Simulation summary

1. potassium sulfide KS₃ (space group C2, No. 5): MACE-MPA-0+D3(BJ) (machine-learned potential) ΔE_f -0.63 eV/atom
2. cobalt boride Co₂B₃ (space group P6₃/mmc, No. 194): MS-B86bl ΔE_f -0.08 eV/atom
3. CrPd5Te (space group P4/mmm): TM (remark: doubtful: it includes the strain energy of another functional's geometry) ΔE_f -0.15 eV/atom
4. ScRh4Ga3 (space group Pmmm): MS-PBEl ΔE_f -0.85 eV/atom
5. iron silicide Fe₁₁Si₅ (space group Pm3̄m, No. 221): MACE-MPA-0 (machine-learned potential) ΔE_f -0.33 eV/atom
6. indium gallium arsenide In₅Ga₃As₈ (space group Pmm2, No. 25), 54% unlike-species pairs, Pmm2 ordering: SevenNet-l3i5 (machine-learned potential) ΔE_f -0.27 eV/atom
7. Ir2Pd2SbAs (space group P4mm): r2SCAN ΔE_f -0.26 eV/atom
8. Al5Te6 (space group C2/m): r2SCAN-L ΔE_f -0.33 eV/atom
9. Ti₂Re₂S₃Te₅ (space group P3m1, No. 156): PET-OMat-S (machine-learned potential) (remark: doubtful: it includes the strain energy of another functional's geometry) ΔE_f -0.34 eV/atom
10. tin zirconium molybdenum selenide SnZrMoSe₆ (space group P3m1, No. 156): r2SCAN+rVV10 ΔE_f -0.76 eV/atom
11. C₆H₅BrN₂ (space group P1̄, No. 2): PET-MAD-S 1.6+D3(BJ) (machine-learned potential) ΔE_f -0.04 eV/atom
12. zinc tin oxide ZnSn₂O₅ (space group C2/c, No. 15): PBEsol ΔE_f -1.53 eV/atom